First-principles data

Calculations on the Co_{Sn} defect in tetragonal rutile SnO2 (charge 0, spin 1/2, about D2h symmetry, nucleus: O with 1 Co at 1.93 Å and 2 Sn at 2.08 to 2.09 Å, 1.93 Å from the atom with the most spin, mean of 4 alike) with HSE06 yield a principal component of A(¹⁷O) with the smallest absolute value of -4.15 MHz, a ¹⁷O HFC principal value Aii (second largest in magnitude) of -12.8 MHz, a ¹⁷O principal hyperfine coupling constant (largest in magnitude) of 17.7 MHz and a core-polarisation term of the isotropic ¹⁷O HFCC of -4.99 MHz. Calculations on Co on Y's site in cubic Y2O3 [Ia-3] (charge +2, spin 3, on the Y site with 6 O at a mean 2.28 Å, about C1 symmetry, nucleus: O with 1 Co at 1.85 Å and 3 Y at 2.47 to 2.59 Å, 1.85 Å from the atom with the most spin) with HSE06 (remark: a lower, rearranged state exists) yield a principal component of A(¹⁷O) with the smallest absolute value of -8.88 MHz, a ¹⁷O HFC principal value Aii (second largest in magnitude) of -11.7 MHz, a ¹⁷O principal hyperfine coupling constant (largest in magnitude) of -16.6 MHz and a core-polarisation term of the isotropic ¹⁷O HFCC of 9.87 MHz. With HSE06, we obtain for a nearest-neighbor N_{O}–O_{N} pair in sinoite (Si2N2O) (charge +1, spin 1/2, about C1 symmetry, nucleus: O with 3 Si at 1.77 to 1.79 Å, part of the defect, 2.86 Å from the atom with the most spin) a principal component of A(¹⁷O) with the smallest absolute value of 3.02 MHz, a ¹⁷O HFC principal value Aii (second largest in magnitude) of 3.29 MHz, a ¹⁷O principal hyperfine coupling constant (largest in magnitude) of 3.42 MHz and a core-polarisation term of the isotropic ¹⁷O HFCC of -0.20 MHz. Calculations on the Hg_{Al} defect in alpha-Al2O3 (charge +2, spin 1/2, about C1 symmetry, nucleus: O with 3 Al at 1.87 to 2.04 Å and 1 Hg at 2.18 Å, with the most spin) with HSE06 yield a principal component of A(¹⁷O) with the smallest absolute value of 13.9 MHz, a ¹⁷O HFC principal value Aii (second largest in magnitude) of 14.3 MHz, a ¹⁷O principal hyperfine coupling constant (largest in magnitude) of -152 MHz and a core-polarisation term of the isotropic ¹⁷O HFCC of 47.1 MHz. Calculations on Al on In's site next to Zn on In's site in bixbyite In2O3 [Ia-3] (charge 0, spin 1/2, on the In site with 6 O at a mean 2.18 Å and the In site with 6 O at a mean 2.19 Å, about C1 symmetry, nucleus: O with 1 Al at 1.99 Å and 2 In at 2.24 to 2.35 Å, with the most spin) with HSE06 (remark: a lower, rearranged state exists) yield a principal component of A(¹⁷O) with the smallest absolute value of 71.3 MHz, a ¹⁷O HFC principal value Aii (second largest in magnitude) of 72.3 MHz, a ¹⁷O principal hyperfine coupling constant (largest in magnitude) of -291 MHz and a core-polarisation term of the isotropic ¹⁷O HFCC of 105 MHz. Calculations on a nearest-neighbor Ge_{Si}–Li_{i} pair in alpha-quartz SiO2 [P3221, #154] (charge 0, spin 1/2, about C1 symmetry, nucleus: O with 1 Si at 1.61 Å, 1 Li at 1.87 Å and 1 Ge at 1.88 Å, 1.88 Å from the atom with the most spin) with HSE06 (remark: this charge is never the stable one) yield a principal component of A(¹⁷O) with the smallest absolute value of -23.1 MHz, a ¹⁷O HFC principal value Aii (second largest in magnitude) of -23.4 MHz, a ¹⁷O principal hyperfine coupling constant (largest in magnitude) of -29.3 MHz and a core-polarisation term of the isotropic ¹⁷O HFCC of 0.72 MHz. With HSE06, we obtain for a nearest-neighbor Be_{Ga}–Li_{Ga} pair in monoclinic Ga2O3 (charge -2, spin 1/2, on the Ga site with 4 O at a mean 1.84 Å and the Ga site with 6 O at a mean 2.00 Å, about C1 symmetry, nucleus: O with 3 Ga at 1.86 to 1.95 Å, 2.67 Å from the atom with the most spin) a principal component of A(¹⁷O) with the smallest absolute value of -3.41 MHz, a ¹⁷O HFC principal value Aii (second largest in magnitude) of -3.44 MHz, a ¹⁷O principal hyperfine coupling constant (largest in magnitude) of -34.8 MHz and a core-polarisation term of the isotropic ¹⁷O HFCC of 8.67 MHz. With HSE06, we obtain for a nearest-neighbor Ga_{Mg}–N_{O} pair in MgO [Fm-3m, #225] (charge +1, spin 1/2, about C2v symmetry, nucleus: O with 6 Mg at 2.08 to 2.11 Å, 3.04 Å from the atom with the most spin, mean of 4 alike) a principal component of A(¹⁷O) with the smallest absolute value of 0.98 MHz, a ¹⁷O HFC principal value Aii (second largest in magnitude) of 1.01 MHz, a ¹⁷O principal hyperfine coupling constant (largest in magnitude) of -3.22 MHz and a core-polarisation term of the isotropic ¹⁷O HFCC of 0.91 MHz. With HSE06, we obtain for the Ni_{Zr} defect in baddeleyite (ZrO2) (charge -1, spin 1/2, about C1 symmetry, nucleus: O with 1 Ni at 1.86 Å and 2 Zr at 2.07 to 2.08 Å, 1.86 Å from the atom with the most spin) a principal component of A(¹⁷O) with the smallest absolute value of 12.3 MHz, a ¹⁷O HFC principal value Aii (second largest in magnitude) of -14.1 MHz, a ¹⁷O principal hyperfine coupling constant (largest in magnitude) of -14.4 MHz and a core-polarisation term of the isotropic ¹⁷O HFCC of -9.20 MHz. With HSE06, we obtain for the Sc_{Hf} defect in HfO2 [Pca21, #29] (charge +1, spin 1, about C1 symmetry, nucleus: O with 2 Hf at 2.03 to 2.13 Å and 1 Sc at 2.13 Å, 2.65 Å from the atom with the most spin) (remark: a lower, rearranged state exists; the electron may be partly the host's own) a principal component of A(¹⁷O) with the smallest absolute value of 0.31 MHz, a ¹⁷O HFC principal value Aii (second largest in magnitude) of -4.74 MHz, a ¹⁷O principal hyperfine coupling constant (largest in magnitude) of -13.4 MHz and a core-polarisation term of the isotropic ¹⁷O HFCC of 5.04 MHz. With HSE06, we obtain for Pt on Hf's site in HfZrO4 [Pc] (polar orthorhombic phase, Hf and Zr in alternate (001) planes, charge +1, spin 1/2, about C1 symmetry, nucleus: O with 2 Zr at 2.05 to 2.15 Å and 1 Hf at 2.14 Å, 2.9 Å from the atom with the most spin) a principal component of A(¹⁷O) with the smallest absolute value of -0.33 MHz, a ¹⁷O HFC principal value Aii (second largest in magnitude) of -0.40 MHz, a ¹⁷O principal hyperfine coupling constant (largest in magnitude) of -7.34 MHz and a core-polarisation term of the isotropic ¹⁷O HFCC of 1.74 MHz. With HSE06, we obtain for Al on Ge's site next to Si on Ge's site in rutile GeO2 [P42/mnm] (charge 0, spin 1/2, about Cs symmetry, nucleus: O with 1 Si at 1.94 Å, 1 Al at 2.01 Å and 1 Ge at 2.02 Å, with the most spin) a principal component of A(¹⁷O) with the smallest absolute value of 64.6 MHz, a ¹⁷O HFC principal value Aii (second largest in magnitude) of 67.0 MHz, a ¹⁷O principal hyperfine coupling constant (largest in magnitude) of -302 MHz and a core-polarisation term of the isotropic ¹⁷O HFCC of 105 MHz. Calculations on a nearest-neighbor Al_{Ti}–V_{O} pair in antiferrodistortive SrTiO3 (charge +2, spin 1/2, on the O site with 4 Sr and 2 Ti at a mean 2.49 Å, about C1 symmetry, nucleus: O with 1 Al at 1.85 Å, 1 Ti at 2.28 Å and 4 Sr at 2.70 to 2.93 Å, with the most spin, mean of 2 alike) with HSE06 (remark: some of the distortion may be the host's own) yield a principal component of A(¹⁷O) with the smallest absolute value of 24.8 MHz, a ¹⁷O HFC principal value Aii (second largest in magnitude) of 26.4 MHz, a ¹⁷O principal hyperfine coupling constant (largest in magnitude) of -201 MHz and a core-polarisation term of the isotropic ¹⁷O HFCC of 65.2 MHz. With HSE06, we obtain for the Cu_{Hf} defect in zircon-type HfSiO4 (charge 0, spin 3/2, about Cs symmetry, nucleus: O with 1 Si at 1.62 Å, 1 Cu at 2.18 Å and 1 Hf at 2.21 Å, 2.18 Å from the atom with the most spin, mean of 2 alike) (remark: a lower, rearranged state exists; the ground state is unsure) a principal component of A(¹⁷O) with the smallest absolute value of -12.6 MHz, a ¹⁷O HFC principal value Aii (second largest in magnitude) of -13.6 MHz, a ¹⁷O principal hyperfine coupling constant (largest in magnitude) of -24.2 MHz and a core-polarisation term of the isotropic ¹⁷O HFCC of 3.12 MHz. With HSE06, we obtain for a nearest-neighbor La_{Zr}–V_{O} pair in zircon (ZrSiO4) (charge -2, spin 1/2, about Cs symmetry, nucleus: O with 1 Si at 1.62 Å, 1 Zr at 2.10 Å and 1 La at 2.47 Å, 5.19 Å from the atom with the most spin, mean of 2 alike) a principal component of A(¹⁷O) with the smallest absolute value of -5.11 MHz, a ¹⁷O HFC principal value Aii (second largest in magnitude) of -5.22 MHz, a ¹⁷O principal hyperfine coupling constant (largest in magnitude) of -9.10 MHz and a core-polarisation term of the isotropic ¹⁷O HFCC of 0.85 MHz. With HSE06, we obtain for a nearest-neighbor Ag_{Zn}–Li_{Zn} pair in wurtzite ZnO (charge -1, spin 1/2, about Cs symmetry, nucleus: O with 3 Zn at 1.94 to 1.95 Å and 1 Ag at 2.31 Å, 2.31 Å from the atom with the most spin, mean of 2 alike) a principal component of A(¹⁷O) with the smallest absolute value of -9.18 MHz, a ¹⁷O HFC principal value Aii (second largest in magnitude) of -9.26 MHz, a ¹⁷O principal hyperfine coupling constant (largest in magnitude) of -49.9 MHz and a core-polarisation term of the isotropic ¹⁷O HFCC of 11.4 MHz. With HSE06, we obtain for the Re_{Ga} defect in InGaZnO4 [P2/m, #10] (Ga and Zn ordered in rows, charge +1, spin 3/2, about C1 symmetry, nucleus: O with 1 Re at 1.93 Å and 2 Zn at 1.98 to 2.07 Å, 1.93 Å from the atom with the most spin) a principal component of A(¹⁷O) with the smallest absolute value of 1.70 MHz, a ¹⁷O HFC principal value Aii (second largest in magnitude) of -10.9 MHz, a ¹⁷O principal hyperfine coupling constant (largest in magnitude) of -17.8 MHz and a core-polarisation term of the isotropic ¹⁷O HFCC of 4.91 MHz. Calculations on N on O's site next to a vacancy of La in hexagonal La2O3 [P-3m1] (charge -3, spin 1/2, on the O site with 6 La at a mean 2.73 Å, about C1 symmetry, nucleus: O with 4 La at 2.36 to 2.40 Å, 3.0 Å from the atom with the most spin) with HSE06 yield a principal component of A(¹⁷O) with the smallest absolute value of 0.56 MHz, a ¹⁷O HFC principal value Aii (second largest in magnitude) of 0.91 MHz, a ¹⁷O principal hyperfine coupling constant (largest in magnitude) of -1.92 MHz and a core-polarisation term of the isotropic ¹⁷O HFCC of 0.45 MHz.